Crystal	Symmetry	Case	Functional	Result
ordered W0.5Mo0.5GeSi	Cm, no. 8	-	r2SCAN meta-GGA	cell length a 8.630 Å; unit cell dimension b 3.263 Å; unit-cell parameter c 6.544 Å; mass density 9.369 g cm⁻³; average nearest-neighbor distance ⟨dNN⟩ 2.605 Å; angle between the a and c axes of the conventional cell 112.2 deg
ordered Hf0.2Zr0.8S0.6Se1.4	P3m1, no. 156	+2% axial strain in the [11-20] direction	r2SCAN+D3(BJ)	cell length a 3.753 Å; unit-cell parameter c 30.28 Å; mass density 5.297 g cm⁻³; average nearest-neighbor distance ⟨dNN⟩ 2.629 Å; min. Hf–1NN distance 2.661 Å; distance from hafnium to the furthest atom in its first coordination sphere 2.679 Å